DFT results

crystal & space group & system & method & result \\
\hline
cubic Pt$_3$Al & - & (111) facet, 6.7 Å film & SevenNet-0 (machine-learned potential) & surface energy 1.47 J/m² \\
Pd2SnGe & Pmn21 & - & DFT (LDA) & atomic volume 17.0 Å3/atom \\